monoclinic PSe in C2/m was studied in r2SCAN+rVV10, where its P 3p PDOS per atom integrated over occupied states equals 3.1, its Se 4p PDOS per atom integrated over occupied states equals 4.2 and its occupied Se 4p band centre relative to the VBM equals -3.47 eV.
murchisite (Cr5S6) in P-31c was studied in r2SCAN, where its Cr 3d PDOS per atom integrated over occupied states equals 4.8, its DOS-weighted average of E − E_F over occupied Cr 3d states equals -2.86 eV, its S 3p PDOS per atom integrated over occupied states equals 4.7 and its DOS-weighted average of E − E_F over occupied S 3p states equals -4.57 eV.
orthorhombic Ba2CuAsP in Cmc21 was studied in r2SCAN+rVV10, where its As 4p PDOS per atom integrated over occupied states equals 4.5, its DOS-weighted average of E − E_F over occupied As 4p states equals -1.44 eV, its P 3p PDOS per atom integrated over occupied states equals 4.7 and its DOS-weighted average of E − E_F over occupied P 3p states equals -1.89 eV.
Within r2SCAN, trigonal YMgNi2Ge2 in P-3m1 is found to have an Y 4d PDOS per atom integrated over occupied states of 2.1, a DOS-weighted average of E − E_F over occupied Y 4d states of -2.47 eV, a Ni 3d PDOS per atom integrated over occupied states of 8.9, a DOS-weighted average of E − E_F over occupied Ni 3d states of -1.93 eV, a Ge 4s PDOS per atom integrated over occupied states of 1.5 and a DOS-weighted average of E − E_F over occupied Ge 4s states of -9.17 eV.